DFT results

Task: estimate the DFT (PBE) result for a two-dimensional (2D) nanosheet of FeBr2 (ferrous bromide) (remark: doubtful).
Answer: mean density of states in a window of roughly ±0.2 eV centred on EF 0.954 states/eV per atom

Q: What does DFT-LDA give for WMoSi4 (C2/m) (+3% uniaxial strain along [001], other dimensions held)?
A: The mean density of states in a window of roughly ±0.2 eV centred on EF is 0.098 states/eV per atom.

Q: What does r2SCAN meta-GGA give for Fe2Co3PtNi2 (Pmmm, No. 47) (-3% biaxial strain in the (001) plane)?
A: The mean density of states in a window of roughly ±0.2 eV centred on EF is 0.677 states/eV per atom, the degree of spin polarisation around EF is -58.38 % and the largest on-site spin moment is 3.079 Bohr magnetons.

Q: What does DFT (PBEsol) give for ordered Ga0.75Al0.25As0.25Sb0.75 (P3m1, No. 156) (+2% biaxial strain in the (10-10) plane)?
A: The mean density of states in a window of roughly ±0.2 eV centred on EF is 0.035 states/eV per atom.

Q: What does PBEsol+SOC give for CuGaAl (Fmmm, No. 69) (+3% biaxial strain in the (001) plane)?
A: The mean density of states in a window of roughly ±0.2 eV centred on EF is 0.356 states/eV per atom.

Q: What does optB88-vdW give for ZrWTe4 (P2/m, No. 10)?
A: The mean density of states in a window of roughly ±0.2 eV centred on EF is 0.684 states/eV per atom.

Task: estimate the DFT (PBEsol) result for rock-salt yttrium monoselenide.
Answer: mean density of states in a window of roughly ±0.2 eV centred on EF 0.490 states/eV per atom, Fermi-surface average of vF 8.541 10⁵ m/s, polarization-averaged intraband plasma energy 6.536 eV and mean ρ0 × λ over crystal directions 10.39 10⁻¹⁶ Ω m²

Q: What does DFT (PBEsol) give for KSrNbSbO6 (F-43m, No. 216)?
A: The mean density of states in a window of roughly ±0.2 eV centred on EF is 0.163 states/eV per atom.

Q: What does DFT (PBE) give for CuInO2 (copper indium oxide) (P3m1, No. 156)?
A: The mean density of states in a window of roughly ±0.2 eV centred on EF is 0.451 states/eV per atom and the Fermi-surface average of vF is 1.878 10⁵ m/s.

Q: What does DFT (PBE) give for ordered Sn0.5Si0.125Ge0.375 (P3m1, No. 156) (+3.6% shear strain between [0001] and [11-20])?
A: The mean density of states in a window of roughly ±0.2 eV centred on EF is 0.040 states/eV per atom, the E_strained − E_unstrained is 3.110 meV/atom and the tangential stress is 0.940 GPa.

Task: estimate the DFT (PBE) result for BiVSi2S2 (P4mm, No. 99).
Answer: mean density of states in a window of roughly ±0.2 eV centred on EF 0.501 states/eV per atom, degree of spin polarisation around EF 51.19 % and largest on-site spin moment 1.016 Bohr magnetons

Task: estimate the LAK result for rock-salt tantalum monocarbide (Fm-3m, No. 225).
Answer: mean density of states in a window of roughly ±0.2 eV centred on EF 0.296 states/eV per atom and Fermi-surface average of vF 10.41 10⁵ m/s

Task: estimate the DFT (PBEsol) result for InTe (Fm-3m).
Answer: mean density of states in a window of roughly ±0.2 eV centred on EF 0.503 states/eV per atom

Q: What does MS2 give for a two-dimensional (2D) nanosheet of ordered CdSe0.5Te0.5?
A: The mean density of states in a window of roughly ±0.2 eV centred on EF is 0.183 states/eV per atom.

Task: estimate the DFT (PBEsol) result for TaGe (F-43m, No. 216).
Answer: mean density of states in a window of roughly ±0.2 eV centred on EF 0.821 states/eV per atom, Fermi-surface average of vF 3.800 10⁵ m/s, second-order elastic constant C11 105.6 GPa, second-order elastic constant C12 94.03 GPa and second-order elastic constant C44 -14.22 GPa

Q: What does DFT (PBE) give for RhCu3 (Cmme, No. 67) (at 6 GPa)?
A: The mean density of states in a window of roughly ±0.2 eV centred on EF is 0.718 states/eV per atom.

Task: estimate the optB88-vdW result for Pt2Mo-type VNi2 (Immm, No. 71) (-2% uniaxial strain along [010]).
Answer: mean density of states in a window of roughly ±0.2 eV centred on EF 0.861 states/eV per atom and Fermi-surface average of vF 3.424 10⁵ m/s

Q: What does DFT-LDA give for Li2MgSn (Fm-3m) (on the lattice of Li2MgPb)?
A: The mean density of states in a window of roughly ±0.2 eV centred on EF is 0.228 states/eV per atom and the Fermi-surface average of vF is 8.055 10⁵ m/s.

Q: What does SCAN give for δ-tungsten mononitride (-1% biaxial strain in the (0001) plane)?
A: The mean density of states in a window of roughly ±0.2 eV centred on EF is 0.460 states/eV per atom and the Fermi-surface average of vF is 7.804 10⁵ m/s.

Task: estimate the RPBE result for MnSbO3 (R3m, No. 160) (-3% biaxial strain in the (0001) plane) (remark: doubtful).
Answer: mean density of states in a window of roughly ±0.2 eV centred on EF 0.130 states/eV per atom and degree of spin polarisation around EF 99.92 %

Task: estimate the revPBE result for Fe3CoPtNi (P4mm) (+0.5% biaxial strain in the (001) plane).
Answer: mean density of states in a window of roughly ±0.2 eV centred on EF 0.886 states/eV per atom, degree of spin polarisation around EF -64.38 % and largest on-site spin moment 2.810 Bohr magnetons

Q: What does RPBE give for Zr2Ta3C5 (R-3m, No. 166) (-3.6% biaxial strain in the (0001) plane, other dimensions held)?
A: The mean density of states in a window of roughly ±0.2 eV centred on EF is 0.252 states/eV per atom.

Task: estimate the RPBE result for Sr2ZrRuO6 (P4/mmm, No. 123) (at 4 GPa) (remark: doubtful).
Answer: mean density of states in a window of roughly ±0.2 eV centred on EF 0.291 states/eV per atom and largest on-site spin moment 1.282 Bohr magnetons

Task: estimate the DFT (PBEsol) result for ordered GaAs0.5Sb0.5 (Cm, No. 8) (on the lattice of Al2AsSb).
Answer: mean density of states in a window of roughly ±0.2 eV centred on EF 0.354 states/eV per atom